Simulation summary

## rhombohedral Al4C3 (R-3m)
r2SCAN results
net magnetization: 0.00 μ_B/atom

## monoclinic NaNbTeS (P21/m)
r2SCAN results
net magnetization: 0.00 μ_B/atom

## tetragonal Ca2PdH4 (I4mm)
r2SCAN results
net magnetization: 0.00 μ_B/atom

## hexagonal Ca2TaWN4 (P-6m2)
r2SCAN results
net magnetization: 0.00 μ_B/atom

## orthorhombic Rb2Ca2W3O12 (P212121)
r2SCAN results
net magnetization: 0.00 μ_B/atom

## BaTaNbO6 (Pmc21)
PBEsol results
net magnetization: 0.00 μ_B/atom

## Lu2Te (R-3m)
r2SCAN+rVV10 results
net magnetization: 0.11 μ_B/atom

## NaMgBO3 (P213)
r2SCAN results
net magnetization: 0.00 μ_B/atom

## tetragonal ScMgZr (P4mm)
r2SCAN results
net magnetization: 0.00 μ_B/atom

## hexagonal VRuAs (P-62m)
r2SCAN results
net magnetization: 0.00 μ_B/atom

## trigonal TiNb10Cu (P3m1)
r2SCAN results
remark: the magnetic order is undecided
net magnetization: 0.04 μ_B/atom

## tetragonal Li5OBr3 (P4/mmm)
r2SCAN results
net magnetization: 0.00 μ_B/atom

## Pd2Cu2Zn3Sn (R-3m)
r2SCAN+rVV10 results
net magnetization: 0.00 μ_B/atom

## orthorhombic V2BeAl4Si (Pmm2)
PBE results
net magnetization: 0.00 μ_B/atom

## Li2WO4-II
r2SCAN results
net magnetization: 0.00 μ_B/atom

## orthorhombic Cu2ZnGeS4
r2SCAN+rVV10 results
net magnetization: 0.00 μ_B/atom

## rhombohedral LiCrF6 (R-3)
r2SCAN+U results
remark: the magnetic order is undecided
net magnetization: 0.12 μ_B/atom

## orthorhombic Ca2GeSi (Amm2)
r2SCAN results
net magnetization: 0.00 μ_B/atom

## Zr4CN2S2 (R-3m)
PBE results
net magnetization: 0.00 μ_B/atom

## trigonal Li3Lu(BO3)2 (P-3)
r2SCAN results
net magnetization: 0.00 μ_B/atom

## orthorhombic CsGeIBr2 (Amm2)
r2SCAN+rVV10 results
net magnetization: 0.00 μ_B/atom

## hexagonal SbCl3 (P63/mmc)
r2SCAN+D4 results
net magnetization: 0.00 μ_B/atom

## tetragonal LuInAl2 (P4/mmm)
r2SCAN results
net magnetization: 0.00 μ_B/atom

## trigonal Li2MnZr2I12 (P-31m)
r2SCAN+rVV10 results
remark: the magnetic order is undecided
net magnetization: 0.00 μ_B/atom

## orthorhombic BaCuScSe3 (Cmcm)
r2SCAN results
net magnetization: 0.00 μ_B/atom

## rhombohedral InAlS3 (R3m)
r2SCAN+rVV10 results
net magnetization: 0.00 μ_B/atom

## monoclinic SiSe2 (P21/c)
r2SCAN+rVV10 results
net magnetization: 0.00 μ_B/atom

## ScBr3 (R-3)
r2SCAN+rVV10 results
net magnetization: 0.00 μ_B/atom

## tetragonal ScAu2 (I4/mmm)
r2SCAN results
net magnetization: 0.00 μ_B/atom

## β-K2SO4-type Cs2SeO4 (Pnma)
r2SCAN results
net magnetization: 0.00 μ_B/atom

## trigonal Li3RhAl2 (P-3m1)
r2SCAN results
net magnetization: 0.00 μ_B/atom

## trigonal Rb2HfCl6 (P-3m1)
r2SCAN+rVV10 results
net magnetization: 0.00 μ_B/atom